Computed values

According to r²SCAN+D4, Na3TeF (space group Pm-3m) (+3.6% axial strain along [111] at fixed cross-section) has a total energy per atom referenced to zero strain of 4.950 meV atom⁻¹ and a uniaxial stress (+ tensile, − compressive) of 2.106 GPa.

At the BEEF-vdW level, the strontium molybdenum fluoride SrMoF6 (space group P312) shows a V/N of 17.7 Å^3/atom.

At the DFT-PBEsol level, ZrInSeS (space group R3m) shows a V/N of 22.6 Å^3/atom.

At the r²SCAN+SOC level, AuAsTe4 (space group C2/m) shows a V/N of 27.1 Å^3/atom.

At the SevenNet-0 (machine-learned potential) level, Hf2NS (space group P6_3/mmc) shows an elastic modulus C44 of 60.08 GPa, a Poisson's ratio (Voigt–Reuss–Hill average) of 0.320, a polycrystalline longitudinal sound velocity of 4.676 km s⁻¹, a polycrystalline shear wave velocity of 2.405 km s⁻¹ and an elastic Debye temperature θ_D of 328.0 K.

At the DFT-r2SCAN level, the magnesium zinc oxide Mg4ZnO5 (space group Immm) (-2% (010) biaxial strain) shows a longest O bond length in the first coordination shell of 2.137 Å and a relative change in the (010) interplanar spacing of 1.500 %.

At the DFT-PBEsol level, intermetallic YNiGa (space group P-6m2) shows an average DOS within approximately ±0.2 eV of the Fermi level of 0.778 states/eV per atom, a mean Fermi velocity ⟨v_F⟩ of 4.366 10⁵ m/s, a shear modulus (VRH average) of 30.84 GPa, an E_Hill of 83.74 GPa, an elastic modulus C11 of 156.2 GPa and an elastic modulus C12 of 110.8 GPa.

According to HSEsol, WOCl4 (space group I4) (-0.5% (001) biaxial strain) has a calculated bandgap of 2.85 eV.

At the DFT-r2SCAN level, the yttrium aluminum oxide YAl3O6 (space group R3) (uniaxially strained by +1.5% along [0001]) shows a V/N of 9.7 Å^3/atom.

According to MACE-MPA-0 (machine-learned potential), TaNbCo6 (space group P4/mmm) has an E_form of -0.20 eV per atom.

At the DFT-r2SCAN level, Sr2MnZnO2Se2 (space group Cm) shows an effective mass of electrons of 0.24 m₀.

At the DFT-HSE06 level, delafossite CuAlO2 (space group R-3m) (uniaxially strained by +0.8% along [11-20]) shows a calculated bandgap of 3.48 eV.